DFT (PBE) run on KBaPdH3 in P63/mmc finished: magnetic moment per atom = 0.00 Bohr magnetons per atom
r2SCAN meta-GGA run on triclinic NiIrH6 in #2 finished: density = 7.92 g/cm³, formation energy ΔE_cp relative to the most competing phases = 168 meV per atom, cohesive energy = 3.06 eV atom⁻¹, total density of states (TDOS) at E_F = 0.16 per eV per atom